DFT-HSE06 predicts that monoclinic Ag2GeHgS3Te (Cm, #8) has a total magnetic moment per atom of 0.00 Bohr magnetons per atom.

r2SCAN+rVV10 predicts that NaAlSe2 (I4/mcm) has a bulk elastic modulus of 35 GPa.

DFT-r2SCAN predicts that Sr2MgWO6 (C2/m) has a total magnetic moment per atom of 0.00 Bohr magnetons per atom.

r2SCAN+rVV10 gives A15 niobium-tin (210) a vacuum work function of 4.20 eV.

DD-r2SCANH with spin-orbit coupling predicts that orthorhombic lanthanum tantalate has an energy by which the lowest direct gap exceeds the band gap with the DD-r2SCANH functional of 0.07 eV.

DFT-r2SCAN predicts that monoclinic Cs3GaO3 (C2/m, #12) has an ionisation energy of a hydrogen-like donor of 47.1 meV, a hydrogenic donor radius of 11.9 angstrom and a total (electronic + ionic) dielectric constant ε0 for screening of a point charge of 14.1.

r2SCAN+D4 gives Bi2S (P-3m1) an elongation of the Wulff polyhedron of 1, a flatness of the Wulff polyhedron of 2.19, a fraction of the Wulff shape covered by the predominant {hkl} family of 47 %, an average surface energy γ_avg of the Wulff particle of 0.34 J m⁻², an energy of formation of a 5 nm nanocrystal of -0.118 eV atom⁻¹ and a Wulff crystal sphericity of 0.83.

DFT-r2SCAN predicts that tetragonal CdZn2Zr (P4/mmm, #123) (NSP calculation) has a ΔHf of -0.21 eV atom⁻¹.

DFT-r2SCAN gives triclinic IrO16Sn11Sr4 (P1, #1) a shear modulus of 20 GPa and a Young's modulus of 52 GPa.

r2SCAN+D4 predicts that rhombohedral Bi3SbTe6 (R-3m, #166) has a ΔHf of -0.24 eV atom⁻¹.

DFT-r2SCAN gives orthorhombic NbReSi (Pnma, #62) (NSP calculation) a volume of 15.2 A^3/atom.

DFT-r2SCAN gives orthorhombic HgIn3Zr2 (010) (Cmmm, #65) a specific surface energy of 1.15 J m⁻².